formula & symmetry & case & theory & result \\
\hline
Ge5Si & P3m1 & at 1 GPa & Tersoff (force field) & lowest optical phonon at the zone centre (negative if imaginary) 94.09 cm⁻¹ \\
AlBC & P-6m2 & - & DFT-PBE & formation energy 0.17 eV per atom \\